DFT results

ScCuPb in P6$_{3}$mc, hexagonal; PET-OMat-S (machine-learned potential); elastic constant C$_{44}$: 52.07 GPa; Voigt-Reuss-Hill Poisson ratio ν$_{VRH}$: 0.252; longitudinal sound velocity v$_{l}$ (polycrystalline): 3.979 km/s; aggregate shear-wave velocity V$_{S}$: 2.292 km/s; θ$_{D}$^el: 277.6 K
Ti$_{4}$Fe in I4/m, tetragonal; EAM (force field); elastic constant C$_{44}$: 81.14 GPa; Voigt-Reuss-Hill Poisson ratio ν$_{VRH}$: 0.393; longitudinal sound velocity v$_{l}$ (polycrystalline): 5.508 km/s; aggregate shear-wave velocity V$_{S}$: 2.313 km/s; θ$_{D}$^el: 308.0 K